ordered Cd<sub>0.5</sub>Zn<sub>1.5</sub>PbO<sub>4</sub> [#166] / AM05 (remark: doubtful: it includes the strain energy of another functional's geometry) / formation energy from the elements -1.07 eV/atom
double perovskite strontium aluminum niobate / DFT-PBEsol / formation energy from the elements -3.12 eV/atom
CaMgZn<sub>2</sub>Cd [#119] / DFT-r2SCAN / formation energy from the elements -0.22 eV/atom
Cs<sub>3</sub>K<sub>3</sub>TeS<sub>2</sub>Se<sub>3</sub> [#146] / DFT-PBEsol / formation energy from the elements -0.92 eV/atom
IrCu<sub>2</sub>Al [#216] / PET-OMat-S (machine-learned potential) / formation energy from the elements -0.32 eV/atom
SrBi2Sc2O7 [R32] / AM05 (remark: doubtful: it includes the strain energy of another functional's geometry) / formation energy from the elements -2.30 eV/atom
MgGa<sub>2</sub>HfO<sub>6</sub> [#146] / DFT-HSE06 / formation energy from the elements -2.56 eV/atom
La2CuPtAu2Ge4 [C222] / optB88-vdW (remark: doubtful: it includes the strain energy of another functional's geometry) / formation energy from the elements -0.64 eV/atom
La<sub>2</sub>Co<sub>2</sub>AlSi [#99] / DFT (LDA) (remark: doubtful: it includes the strain energy of another functional's geometry) / formation energy from the elements -0.54 eV/atom
NaGaTe2 [I-42d] / DFT-PBEsol / formation energy from the elements -0.54 eV/atom
CdZn6Te7 [R3m] / r2SCAN+D4 (remark: doubtful: it includes the strain energy of another functional's geometry) / formation energy from the elements -0.54 eV/atom
Cs2ZnTiTe4 [I-42m] / r2SCAN+SOC / formation energy from the elements -0.95 eV/atom
ordered YAs<sub>0.25</sub>Sb<sub>0.75</sub> [#65] / DFT-r2SCAN / formation energy from the elements -1.50 eV/atom
Hf<sub>3</sub>SiC [#63] / r2SCAN+rVV10 / formation energy from the elements -0.91 eV/atom
Ti<sub>3</sub>InN<sub>2</sub> [#194] / r2SCAN+D3(BJ) / formation energy from the elements -1.51 eV/atom
Zr<sub>2</sub>SnPtSe<sub>8</sub> [#156] / BEEF-vdW / formation energy from the elements -0.84 eV/atom
Mg<sub>2</sub>InN [#166] / OFR2 / formation energy from the elements -0.55 eV/atom
VPtGe [#11] / BEEF-vdW / formation energy from the elements -0.36 eV/atom
ordered PbS<sub>0.25</sub>Se<sub>0.5</sub>Te<sub>0.25</sub> [#160] / SOGGA11 / formation energy from the elements -0.48 eV/atom
Sc<sub>3</sub>Zr [#221] / DFT-HSE06 / formation energy from the elements 0.07 eV/atom
CsRbThBaS<sub>4</sub> [#10] / DFT-HSE06 / formation energy from the elements -1.96 eV/atom
GaBAsSb [#9] / DFT (LDA) (remark: doubtful: it includes the strain energy of another functional's geometry) / formation energy from the elements 0.07 eV/atom
Mo<sub>3</sub>Pd [#223] / DFT-PBEsol / formation energy from the elements 0.06 eV/atom
Mo<sub>3</sub>ZrSe<sub>8</sub> [#164] / SOGGA (remark: doubtful: it includes the strain energy of another functional's geometry) / formation energy from the elements -0.61 eV/atom